AlNi4Hf2Mg [P-3m1], (10-10) biaxial strain, ε = +0.5%
functional: DFT (r2SCAN)
V/N: 15 Å³/atom